First-principles data

crystal	system	method	remark	result
gas-phase dissociation RuMeF3 → RuF3 + CH3	-	r2SCAN-D4//ωB97X-D3(BJ)	not checked against measurements; a ground state's spin is unsure	0 K bond dissociation energy 2.13 eV
one H2 molecule on free-standing monolayer 1H-WSe2 with one Se vacancy in the upper face	in its physisorption well on the upper side	r2SCAN+rVV10	the molecule can also react with the sheet	H-H bond length in the molecule 0.745 Å; displacement of the most displaced sheet atom 0.00 angstrom; total spin moment Ms 0.00 μ_B